DFT (r2SCAN) gives monoclinic PtPd5 (C2/m) an average Bader volume per Pd atom of 14.6 Å³ and an average Bader volume per Pt atom of 16.9 Å³.
DFT (r2SCAN) predicts that BaRh2Si (Pmmn) has an average Bader volume per Ba atom of 26.8 Å³, an average Bader volume per Rh atom of 21.2 Å³ and an average Bader volume per Si atom of 14.8 Å³.